Q: What does detailed balance with unit sticking on r2SCAN+rVV10//rev-vdW-DF2 give for the RhH(PF$_3$)$_4$/Rh(111) adsorption system (remark: the same calculation in rev-vdW-DF2 missed its lab check on binding energies; an adsorbed state has a lower form, perhaps behind a barrier; the slab's lower magnetic state isn't used)?
A: The log10 of the desorption rate constant in s⁻¹ at 200 °C is -3.6, the log10 of the desorption rate constant in s⁻¹ at 300 °C is 0.4 and the log10 of the desorption rate constant in s⁻¹ at 400 °C is 3.2.

Task: estimate the detailed balance with unit sticking on rev-vdW-DF2 result for Al(C2H5)2(acac) adsorbed on Al/Sc-terminated Al3Sc(111) (acac: acetylacetonate) (remark: this method missed its lab check on binding energies).
Answer: log10 of the desorption rate constant in s⁻¹ at 200 °C 4.4, log10 of the desorption rate constant in s⁻¹ at 300 °C 7.2 and log10 of the desorption rate constant in s⁻¹ at 400 °C 9.1

Task: estimate the detailed balance with unit sticking on rev-vdW-DF2 result for the MoOF/Mo(111) adsorption system (remark: this method missed its lab check on binding energies).
Answer: log10 of the desorption rate constant in s⁻¹ at 200 °C -50.7, log10 of the desorption rate constant in s⁻¹ at 300 °C -38.6 and log10 of the desorption rate constant in s⁻¹ at 400 °C -30.2

Q: What does detailed balance with unit sticking on r2SCAN+rVV10//rev-vdW-DF2 give for adsorbed CH$_4$ on Al-terminated θ-CuAl$_2$(001) (remark: the same calculation in rev-vdW-DF2 missed its lab check on binding energies)?
A: The log10 of the desorption rate constant in s⁻¹ at 200 °C is 11.3, the log10 of the desorption rate constant in s⁻¹ at 300 °C is 11.4 and the log10 of the desorption rate constant in s⁻¹ at 400 °C is 11.4.

Task: estimate the detailed balance with unit sticking on RPBE//rev-vdW-DF2 result for SiH3CH3 adsorbed on Si-terminated Mo3Si(110) (remark: the same calculation in rev-vdW-DF2 missed its lab check on binding energies).
Answer: log10 of the desorption rate constant in s⁻¹ at 200 °C 9.2, log10 of the desorption rate constant in s⁻¹ at 300 °C 10.5 and log10 of the desorption rate constant in s⁻¹ at 400 °C 11.4

Q: What does detailed balance with unit sticking on optB88-vdW//rev-vdW-DF2 give for the HN(CH$_3$)$_2$/Cu(111) adsorption system (remark: the same calculation in rev-vdW-DF2 missed its lab check on binding energies)?
A: The log10 of the desorption rate constant in s⁻¹ at 200 °C is 7.7, the log10 of the desorption rate constant in s⁻¹ at 300 °C is 9.2 and the log10 of the desorption rate constant in s⁻¹ at 400 °C is 10.2.

Q: What does detailed balance with unit sticking on RPBE//rev-vdW-DF2 give for the HCOOH/W(110) adsorption system (remark: the same calculation in rev-vdW-DF2 missed its lab check on binding energies)?
A: The log10 of the desorption rate constant in s⁻¹ at 200 °C is 10.1, the log10 of the desorption rate constant in s⁻¹ at 300 °C is 11.4 and the log10 of the desorption rate constant in s⁻¹ at 400 °C is 12.3.

Q: What does detailed balance with unit sticking on optB88-vdW//rev-vdW-DF2 give for HCHO adsorbed on Ru(10-15) (remark: the same calculation in rev-vdW-DF2 missed its lab check on binding energies)?
A: The log10 of the desorption rate constant in s⁻¹ at 200 °C is -1.7, the log10 of the desorption rate constant in s⁻¹ at 300 °C is 1.4 and the log10 of the desorption rate constant in s⁻¹ at 400 °C is 3.6.

Task: estimate the detailed balance with unit sticking on r2SCAN+rVV10//rev-vdW-DF2 result for cyclo[CH2CH2CH2CHCH] adsorbed on Ru/Si-terminated CsCl-type RuSi(110) (remark: the same calculation in rev-vdW-DF2 missed its lab check on binding energies).
Answer: log10 of the desorption rate constant in s⁻¹ at 200 °C 5.8, log10 of the desorption rate constant in s⁻¹ at 300 °C 7.8 and log10 of the desorption rate constant in s⁻¹ at 400 °C 9.3

Q: What does detailed balance with unit sticking on RPBE//rev-vdW-DF2 give for surface-bound SiBr$_2$ on (10-11)-oriented hexagonal MoSi$_2$ with silicon termination (remark: the same calculation in rev-vdW-DF2 missed its lab check on binding energies; some starts fell apart, so it may be short-lived)?
A: The log10 of the desorption rate constant in s⁻¹ at 200 °C is 1.3, the log10 of the desorption rate constant in s⁻¹ at 300 °C is 4.1 and the log10 of the desorption rate constant in s⁻¹ at 400 °C is 5.9.

Task: estimate the detailed balance with unit sticking on rev-vdW-DF2 result for IrH(PF3)4 adsorbed on Si-terminated IrSi(011) (axes b < a < c) (remark: this method missed its lab check on binding energies).
Answer: log10 of the desorption rate constant in s⁻¹ at 200 °C 9.8, log10 of the desorption rate constant in s⁻¹ at 300 °C 11.3 and log10 of the desorption rate constant in s⁻¹ at 400 °C 12.4

Q: What does detailed balance with unit sticking on r2SCAN+rVV10//rev-vdW-DF2 give for CH$_3$ adsorbed on the Al/Co termination of CoAl(110) (remark: the same calculation in rev-vdW-DF2 missed its lab check on binding energies; the slab's lower magnetic state isn't used)?
A: The log10 of the desorption rate constant in s⁻¹ at 200 °C is -7.3, the log10 of the desorption rate constant in s⁻¹ at 300 °C is -3.2 and the log10 of the desorption rate constant in s⁻¹ at 400 °C is -0.3.

Q: What does detailed balance with unit sticking on optB88-vdW//rev-vdW-DF2 give for CpH adsorbed on Al-terminated Al3Ta(110) (remark: the same calculation in rev-vdW-DF2 missed its lab check on binding energies)?
A: The log10 of the desorption rate constant in s⁻¹ at 200 °C is 7.7, the log10 of the desorption rate constant in s⁻¹ at 300 °C is 9.4 and the log10 of the desorption rate constant in s⁻¹ at 400 °C is 10.5.

Task: estimate the detailed balance with unit sticking on rev-vdW-DF2 result for SiH3N(C(CH3)(NCH3))(CH3) adsorbed on Si-terminated MnP-type RhSi(011) (axes b < a < c) (remark: this method missed its lab check on binding energies; some starts fell apart, so it may be short-lived).
Answer: log10 of the desorption rate constant in s⁻¹ at 200 °C 1.9, log10 of the desorption rate constant in s⁻¹ at 300 °C 4.9 and log10 of the desorption rate constant in s⁻¹ at 400 °C 6.9

Q: What does detailed balance with unit sticking on rev-vdW-DF2 give for the ZnCl$_2$/Ni(111) adsorption system (remark: this method missed its lab check on binding energies; some starts fell apart, so it may be short-lived)?
A: The log10 of the desorption rate constant in s⁻¹ at 200 °C is -2.0, the log10 of the desorption rate constant in s⁻¹ at 300 °C is 1.0 and the log10 of the desorption rate constant in s⁻¹ at 400 °C is 3.1.

Task: estimate the detailed balance with unit sticking on rev-vdW-DF2 result for atomic Cl adsorbed on Si-terminated NiSi2(111) (remark: this method missed its lab check on binding energies).
Answer: log10 of the desorption rate constant in s⁻¹ at 200 °C -23.5, log10 of the desorption rate constant in s⁻¹ at 300 °C -17.0 and log10 of the desorption rate constant in s⁻¹ at 400 °C -12.4